Compound & System & Method & Remark & Result \\
\hline
beta-Si$_3$N$_4$ (0001) with 6.0 OH and 6.0 NH groups per nm² & reaction O-H* + MoO2Cl2 → O-MoO2Cl* + HCl at a full inhibitor layer of (dimethylamino)trimethylsilane (bound by SiMe3(NMe2) + H* → SiC3H9* + C2H7N; 2.0 per nm²), less one molecule per cell,, 1.50 nm² cell, gas at 10 Pa & transition-state theory on HSE06-D3(BJ)//r²SCAN+rVV10 & not checked against measurements; the slab has a lower form; with estimated vibrations & common logarithm of the net per-site reaction rate in s⁻¹ at 250 °C, competition from other reactions ignored 1.4; common logarithm of the net per-site reaction rate in s⁻¹ at 400 °C, competition from other reactions ignored 1.1; common logarithm of the net per-site reaction rate in s⁻¹ at 550 °C, competition from other reactions ignored 0.9 \\
V_O in low-density a-InGaZnO$_4$ (4.75 g/cm³) & 168-atom sample no. 1 & HSE06 (relaxed in HSE06) & a learned potential made the glass; not checked against measurements & E$_m$ (long-range, from the deepest site), q = +2 1.53 eV \\
amorphous SiO2 with 4.1 OH per nm² & band of the symmetric C-H stretch of CH3 bonded to N (3 modes per cell) at the reacting site after the step O-H* + Hf(NEtMe)4 → O-Hf(NEtMe)3* + HNEtMe, 1.5 nm² cell & rev-vdW-DF2 & such values missed their lab check in r2SCAN+rVV10; one small patch, and a learned potential made the glass; the product may have lower forms & intensity-weighted harmonic frequency ΣI_iω_i/ΣI_i 2871 cm-1 \\
a-HfO$_2$ surface covered with fluorine at 6.7 atoms/nm² & reaction F* + aniline → NHPh* + HF, 1.19 nm² cell, gas at 10 Pa & transition-state theory on r²SCAN+rVV10 & this method missed its lab check on sticking probabilities; one patch of a glass that a learned potential made; the slab has a lower form & log10 of the back-reaction rate constant in s⁻¹ at 250 °C 6.4; log10 γ (γ = reaction probability per collision) at 250 °C -12.1 \\
H$_2$S on an otherwise clean Ru(0001) surface & coverage 0.99 per nm², reacted: split into S (on Ru) and 2 × H (on Ru), 2 S-H bonds opened & rev-vdW-DF2 & the same calculation in r2SCAN+rVV10 missed its lab check; other products may be lower & adsorption energy with surface reaction, referenced to the gas-phase molecule (exothermic negative) -3.81 eV \\